First-principles data

formula & space group & functional & remark & calculated band-gap energy [eV] \\
\hline
monoclinic Li2MnNpCl8 & P2/m, monoclinic & HSE06 & - & 2.6 \\
rhombohedral Ca2CuO2I & R-3m, rhombohedral & HSE06 & - & 3.5 \\
monoclinic K2UO2I4 & C2/m, monoclinic & HSE06 & - & 2.6 \\
monoclinic Ba2CeThO6 & P2_1/c, monoclinic & HSE06 & - & 4.1 \\
TlUH2Cl8 & P-1 & HSE06 & - & 3.4 \\
orthorhombic LiNiIrO4 & Imma, orthorhombic & HSE06 & - & 0.8 \\
PrICl2 & P21/m & HSE06 & 4f levels left out & 3.9 \\
CsTlGa2Cl8 & R-3 & r²SCAN+rVV10 & - & 4.7 \\